Computed values

Task: estimate the DFT-PBEsol result for trigonal La1 Li1 S1 Te1 (P3m1, #156).
Answer: C13 24.21 GPa, C33 41.95 GPa, C44 9.21 GPa, Voigt-Reuss-Hill Poisson ratio ν_VRH 0.329, longitudinal sound speed in the polycrystalline material 3.537 km/s and transverse elastic wave velocity in the polycrystal 1.785 km/s

Task: estimate the DFT-PBEsol result for tetragonal Ga2 Mg1 Nb1 (P4/mmm, #123).
Answer: C13 87.98 GPa, C33 178.5 GPa, C44 74.89 GPa, Drude plasma energy ħω_p averaged over directions 5.722 eV, unscreened plasma energy in the basal plane 5.534 eV and c-axis unscreened plasma energy 6.080 eV

Q: What does DFT-PBEsol give for trigonal Cd3 S6 Se2 Zn5 (P3m1, #156)?
A: The C13 is 44.37 GPa, the C33 is 126.2 GPa, the C44 is 18.91 GPa, the Voigt-Reuss-Hill Poisson ratio ν_VRH is 0.340, the longitudinal sound speed in the polycrystalline material is 4.531 km/s and the transverse elastic wave velocity in the polycrystal is 2.232 km/s.

Task: estimate the hybrid DFT (HSE06) result for rhombohedral Ca2 Co1 Pt3 (R3̄m, #166) (remark: not the ground state).
Answer: C13 67.13 GPa, C33 208.9 GPa, C44 43.35 GPa, max. atomic spin moment ms 2.022 μ_B, Voigt-Reuss-Hill Poisson ratio ν_VRH 0.304 and longitudinal sound speed in the polycrystalline material 4.177 km/s